Simulation summary

| crystal | system | method | shortest Cu–Cu bond length [Å] | longest Cu–Cu bond [Å] | length of the Cu-I bond to the adsorbed species [Å] |
|---|---|---|---|---|---|
| bare Cu(111) | surface Cu atom (bonded to 9 Cu, and to I of the adsorbate; level with the adsorbate-free surface's top heavy atom; one of 3 alike) beside intact adsorbed CF3I, coverage 1.14 per nm² | r2SCAN+rVV10 | 2.48 | 2.57 | 2.70 |